At the r2SCAN ΔSCF on r2SCAN+rVV10 geometries level, a surface Si atom (bonded to 4 Si, and to O of the adsorbate; level with the adsorbate-free surface's top heavy atom) beside intact adsorbed EtOH on bare Si(111), with adatoms and rest atoms (2×2) (coverage 0.65 per nm²) (remark: the real surface's full reconstruction is left out) shows a core-level Si 2p3/2 binding energy (from the vacuum level of the adsorbate-free surface, calibrated to one measured line) of 105.24 eV, a core-level Si 2p3/2 binding-energy shift (relative to the substrate's own line) of 1.16 eV, an initial-state part of the Si 2p3/2 shift (relative to the substrate's own line) of 1.28 eV and a final-state (screening) part of the Si 2p3/2 shift (relative to the substrate's own line) of -0.12 eV.

At the PBEsol ΔSCF on r2SCAN+rVV10 geometries level, a Si atom (bonded to N and 3 C; one of 2 alike) of intact adsorbed SiMe3(NHSiMe3) on amorphous HfO2 with 6.7 F atoms/nm² (coverage 0.84 per nm²) (remark: its lab check passed, but had no case like this; one small patch, and a learned potential made the glass; the surface is metastable, as it has a lower form) shows a core-level Si 2p3/2 binding energy (from the vacuum level of the adsorbate-free surface, calibrated to one measured line) of 106.28 eV.

At the r2SCAN ΔSCF on r2SCAN+rVV10 geometries level, a surface Si atom (bonded to 4 N, and to N of the adsorbate; 1.5 Å below the adsorbate-free surface's top heavy atom) beside intact adsorbed aniline on a-Si3N4 terminated by F (4.3 nm⁻²) and NH (4.3 nm⁻²) (coverage 0.86 per nm²) (remark: its lab check passed, but had no case like this; one small patch, and a learned potential made the glass; the surface is metastable, as it has a lower form) shows a core-level Si 2p3/2 binding energy (from the vacuum level of the adsorbate-free surface, calibrated to one measured line) of 107.02 eV, a core-level Si 2p3/2 binding-energy shift (relative to the substrate's own line) of 0.00 eV, an initial-state part of the Si 2p3/2 shift (relative to the substrate's own line) of 0.06 eV and a final-state (screening) part of the Si 2p3/2 shift (relative to the substrate's own line) of -0.06 eV.

At the r2SCAN ΔSCF on r2SCAN+rVV10 geometries level, a surface Si atom (bonded to Cl and 2 Ge, and to F of the adsorbate; 1.2 Å below the adsorbate-free surface's top heavy atom) beside reacted F2 (split into 2 × F (on Si)) on Si0.5Ge0.5(100)-(2×1), with one Cl on each dimer atom (coverage 0.82 per nm²) (remark: one random arrangement of the alloy; other products may be lower) shows a core-level Si 2p3/2 binding energy (from the vacuum level of the adsorbate-free surface, calibrated to one measured line) of 107.10 eV, a core-level Si 2p3/2 binding-energy shift (relative to the substrate's own line) of 1.79 eV, an initial-state part of the Si 2p3/2 shift (relative to the substrate's own line) of 1.23 eV and a final-state (screening) part of the Si 2p3/2 shift (relative to the substrate's own line) of 0.56 eV.